gas-phase reaction MoO2Cl2 → MoOCl2 + O
functional: a collision-limit estimate on PBE0-D3(BJ)
remark: not checked against measurements
log10 of the upper-bound first-order rate constant (s⁻¹) in the high-pressure limit at 200 °C: -44.8
log10 of the upper-bound first-order rate constant (s⁻¹) in the high-pressure limit at 300 °C: -33.8
log10 of the upper-bound first-order rate constant (s⁻¹) in the high-pressure limit at 400 °C: -26.1

gas-phase reaction W(CF3)Cl5 → WCl5 + CF3
functional: a collision-limit estimate on r2SCAN-D4//PBE0-D3(BJ)
remark: not checked against measurements; spin-orbit coupling is treated only roughly
log10 of the upper-bound first-order rate constant (s⁻¹) in the high-pressure limit at 200 °C: 8.7
log10 of the upper-bound first-order rate constant (s⁻¹) in the high-pressure limit at 300 °C: 10.5
log10 of the upper-bound first-order rate constant (s⁻¹) in the high-pressure limit at 400 °C: 11.8